Simulation summary

r2SCAN+SOC gives Ge replacing C (site 1 of 2) in Ta4AlC3 MAX phase (4.17% Ge doping) an electronic DOS in a window of about ±0.4 eV centered on the Fermi energy of 0.306 states/eV per atom.
r²SCAN gives YIrInGa4 (P4/mmm) an electronic DOS in a window of about ±0.4 eV centered on the Fermi energy of 0.278 states/eV per atom.
GGA-PBEsol gives a neutral Rh-on-Cu antisite (next to 10 Cu and 2 Rh) in RhCu7 (Fm-3m, No. 225) (32-atom supercell) an electronic DOS in a window of about ±0.4 eV centered on the Fermi energy of 0.509 states/eV per atom.
TPSS gives strontium disilicide (P-3m1, No. 164) an electronic DOS in a window of about ±0.4 eV centered on the Fermi energy of 0.212 states/eV per atom.
r2SCAN-L gives Ir replacing Ru in KRuO3 (R-3m, No. 166) (1 of 8 replaced) an electronic DOS in a window of about ±0.4 eV centered on the Fermi energy of 0.369 states/eV per atom.
HSEsol gives P replacing S (site 3 of 3) in Ag2GaS3 (Cc, No. 9) (1 of 24 replaced) an electronic DOS in a window of about ±0.4 eV centered on the Fermi energy of 0.406 states/eV per atom.
HISS predicts that Zr4NbGa3 (I4/mcm, No. 140) has an electronic DOS in a window of about ±0.4 eV centered on the Fermi energy of 0.746 states/eV per atom.
HSE predicts that NaMoO2 (P-1, No. 2) has an electronic DOS in a window of about ±0.4 eV centered on the Fermi energy of 0.000 states/eV per atom.
HSE12s gives As replacing N (site 1 of 6) in Ta3Nb4CN6 (P3m1, No. 156) (16.7% As doping) an electronic DOS in a window of about ±0.4 eV centered on the Fermi energy of 0.216 states/eV per atom.
GGA-PBEsol gives Hg replacing Tl in MgTl2CoF6 (Fm-3m, No. 225) (1 of 6 replaced) an electronic DOS in a window of about ±0.4 eV centered on the Fermi energy of 0.439 states/eV per atom, a spin polarization near the Fermi level of -82.75 %, a net spin magnetization integrated over the cell of 9.543 μ_B and a maximum atom-resolved spin moment of 2.725 μ_B.
MS0 predicts that a neutral vacancy on the Ta sublattice in TaNb2WS8 (P-6m2, No. 187) (48-atom supercell) has an electronic DOS in a window of about ±0.4 eV centered on the Fermi energy of 0.486 states/eV per atom.
LDA gives In replacing Si in CaRhSi (P4/nmm, No. 129) (1 of 8 replaced) an electronic DOS in a window of about ±0.4 eV centered on the Fermi energy of 0.531 states/eV per atom.
GGA-PBEsol predicts that Cr replacing vanadium in V4PS8 (F-43m, No. 216) (1 of 8 replaced) has an electronic DOS in a window of about ±0.4 eV centered on the Fermi energy of 0.566 states/eV per atom, a spin polarization near the Fermi level of -0.83 %, a net spin magnetization integrated over the cell of 3.314 μ_B and a maximum atom-resolved spin moment of 0.619 μ_B.
WC predicts that HfTiCrIr (I4/mmm, No. 139) has an electronic DOS in a window of about ±0.4 eV centered on the Fermi energy of 0.803 states/eV per atom, a spin polarization near the Fermi level of -29.81 % and a maximum atom-resolved spin moment of 1.019 μ_B.
rVV10 gives Sc replacing Mo (site 2 of 3) in TaMo3Se6Te2 (P3m1, No. 156) (1 of 9 replaced) an electronic DOS in a window of about ±0.4 eV centered on the Fermi energy of 0.417 states/eV per atom, a spin polarization near the Fermi level of -0.56 % and a maximum atom-resolved spin moment of 0.158 μ_B.
HSE gives a neutral Ag-on-In antisite (5-fold site) in Ba2AgIn3Sn4 (P-4m2, No. 115) (30-atom supercell) an electronic DOS in a window of about ±0.4 eV centered on the Fermi energy of 0.292 states/eV per atom.
GGA-PBEsol gives Ca3PtZn3 (P-1, No. 2) an electronic DOS in a window of about ±0.4 eV centered on the Fermi energy of 0.599 states/eV per atom.
BEEF-vdW predicts that Co2AlGe (Fm-3m, No. 225) has an electronic DOS in a window of about ±0.4 eV centered on the Fermi energy of 0.436 states/eV per atom, a spin polarization near the Fermi level of 25.20 % and a maximum atom-resolved spin moment of 0.653 μ_B.
GGA-PBEsol predicts that Cu2AsSe2S (Cmc21) has an electronic DOS in a window of about ±0.4 eV centered on the Fermi energy of 0.499 states/eV per atom, an isotropic shear modulus μ (Hill approximation) of 12.55 GPa, a VRH-averaged elastic modulus E of 35.06 GPa, a Poisson's ratio (Voigt–Reuss–Hill average) of 0.397, a longitudinal sound velocity vl (polycrystalline) of 3.796 km s⁻¹ and a transverse elastic wave velocity in the polycrystal of 1.570 km s⁻¹.
GGA-PBEsol predicts that Ta replacing vanadium (site 2 of 3) in Ba5V5O14 (P-3m1, No. 164) (1 of 5 replaced) has an electronic DOS in a window of about ±0.4 eV centered on the Fermi energy of 0.353 states/eV per atom, a spin polarization near the Fermi level of 61.29 %, a net spin magnetization integrated over the cell of 4.997 μ_B and a maximum atom-resolved spin moment of 1.187 μ_B.
HSE gives Ti4Ir7Si6 (Im-3m, No. 229) an electronic DOS in a window of about ±0.4 eV centered on the Fermi energy of 0.468 states/eV per atom.
vdW-DF gives TaTi2C3 (P-3m1) an electronic DOS in a window of about ±0.4 eV centered on the Fermi energy of 0.261 states/eV per atom.
r2SCAN+D3(BJ)-ATM predicts that a neutral Mg-on-Ag antisite (next to 6 Ag, 2 Al and 6 Mg) in Mg5Ag6Al (C2/m) (24-atom cell) has an electronic DOS in a window of about ±0.4 eV centered on the Fermi energy of 0.258 states/eV per atom.
HISS predicts that Te replacing Se in Sc5Se4 (I4/m, No. 87) (1 of 12 replaced) has an electronic DOS in a window of about ±0.4 eV centered on the Fermi energy of 0.619 states/eV per atom.